First-principles data

Compound  Functional  Energy barrier [eV]  ΔE [eV]
F₃Si-OCF₂CF₃ (CF₃COF elimination)  CCSD(T) at the basis limit  1.450  -0.185